CaLaZn4 (space group F-43m) by HSE → calculated E_gap 0.00 eV
HfTiS4 (space group P-3m1) by DD-RSH-CAM → calculated E_gap 1.23 eV
CaPdPtGe2 (space group I-4m2) by GGA-PBEsol → calculated E_gap 0.00 eV
SrSbAs2 (space group C2/m) by HSE → calculated E_gap 0.56 eV
Ta4WCr (space group P4/mmm) by HSE12 → calculated E_gap 0.00 eV
Al5P2AsSb2 (space group R3m), -2% isotropic strain within the (0001) plane by HSE → calculated E_gap 0.67 eV
antifluorite Mg2C by HISS → calculated E_gap 1.75 eV
V4PtZn (space group P4/mmm) by GGA-PBEsol → calculated E_gap 0.00 eV
Zr2VC2N (space group I4/mmm) by LDA → calculated E_gap 0.00 eV
RbLi2InBr6 (space group R-3) by HSE → calculated E_gap 4.12 eV
SrCaZnAs2 (space group Cmc21), +0.8% isotropic strain within the (100) plane by HSE → calculated E_gap 1.39 eV
Ta2NbRu3Ni3Cu3 (space group P-1) by GGA-PBEsol → calculated E_gap 0.00 eV